formula, case, functional, remark, result
(0001) surface of ruthenium with every fcc hollow occupied by one hydrogen atom, "surface Ru atom (bonded to 2 H and 9 Ru, and to C of the adsorbate; level with the adsorbate-free surface's top heavy atom; one of 3 alike) beside intact adsorbed CH2, coverage 0.99 × 10¹⁴ cm⁻²", r2SCAN ΔSCF on r2SCAN+rVV10 geometries, a bond of the surface opens, ruthenium 3d5/2 electron binding energy below the Fermi level after calibration against a single experimental peak 279.91 eV; Ru 3d5/2 BE shift from the substrate signal -0.08 eV; initial-state contribution to the Ru 3d5/2 core-level shift relative to the substrate peak -0.02 eV; final-state component of the Ru 3d5/2 CLS (referenced to the substrate line) -0.06 eV
hydrogenated amorphous silicon carbonitride (SiCN:H) with 39% H (modelled as Si36N22C28H54), "reaction Si-C + H2 → Si-H + H-C of one molecule with one Si-C bond, at one 1.85 Å bond picked as typical, with the attacked Si bonded to 1 H, 1 N and 2 C, and the leaving C to 1 H and 3 Si at angles of 106°, 110° and 116° to the bond", transition-state theory on r2SCAN+rVV10, not checked against measurements; the glass is a bond-switching model; other bonds change too; no tunnelling or back reaction, "log10 of the frequency factor in s⁻¹ at 900 °C, zero-point term included 10.2"
a-InGaZnO4 at a low density of 5.24 g/cm³, "O atom (bonded to 2 In and 2 Ga; to 1 In and 2 Ga without the defect; 2.50 Å from the defect) at interstitial H (charge -1; as H on metal; nearest metals Ga at 1.6 Å, In at 2.0 Å, Ga at 2.9 Å, Ga at 3.1 Å and Ga at 3.1 Å)", r²SCAN, such values missed their lab check; a learned potential made the glass; usually not the lowest form at this charge, ¹⁷O C_Q -2.02 MHz; quadrupole asymmetry parameter η 0.39
"asymmetric tilt grain boundary in fcc Cu with tilt axis [111], θ = 25.9° and GB planes (-9 16 -7)/(-1 1 0)", -, RPBE, not checked against measurements, γGB 0.8 J/m2